Computed values

Q: What does CHGNet 0.3.0 (machine-learned potential) give for Pb2ZrTiO6 (P4mm)?
A: The atomic volume is 14.3 Å^3/atom.

Q: What does DFT-PBE give for Nd2Co2In (Pbam)?
A: The atomic volume is 21.7 Å^3/atom.